Within G0W0 from r2SCAN (with r2SCAN's spin-orbit coupling added), RbPbNb3MoO12 (R3m) is found to have a calculated spin-orbit-corrected G0W0 minimum direct gap of 3.73 eV and a calculated direct QP gap minus fundamental QP gap (G_0W_0, SOC included) of 0.05 eV.